DFT results

TiIrAl3 (space group Pm-3m), neutral H interstitial, 30-atom cell, from the pure elements by DFT (r2SCAN) => defect formation enthalpy ΔH_f 0.9 eV
HfZr3NbN5 (space group I4mm), (110) surface, 9.0 Å film by DFT-PBEsol => calculated bandgap 0.0 eV
tetragonal In4ZnPd (space group #123), (101) face, d_slab = 7.4 Å by EV93 => calculated bandgap 0.0 eV
triclinic V3S5 (space group #2), tungsten-for-vanadium substitution (site 2 of 4), sublattice concentration 1/12 by PBEsol+DMFT => largest screened d-shell local moment in the paramagnetic phase 1.928 Bohr magnetons, maximum equal-time d-shell moment 2.398 Bohr magnetons
tetragonal AlYSi (space group #109), neutral yttrium-site vacancy, 30-atom cell, μ_i = μ_i(pure element) by DFT (r2SCAN) => defect formation enthalpy ΔH_f 3.5 eV
orthorhombic molybdenum hemicarbide, nitrogen-for-carbon substitution, sublattice concentration 1/8 by BLYP => electronic DOS in a window of about ±0.4 eV centered on the Fermi energy 0.616 states/eV per atom
tetragonal ordered Ba0.5Sr0.5RuO3 (space group #121), bismuth-for-ruthenium substitution, sublattice concentration 1/6 by r2SCAN-L (remark: doubtful: it includes the strain energy of another functional's geometry) => substitution energy E_sub 0.5 eV
rock-salt PbSe (space group Fm-3m), Pd substituting for Pb, 1 in 16 by rev-vdW-DF2 (remark: doubtful: it includes the strain energy of another functional's geometry) => substitution energy E_sub 2.0 eV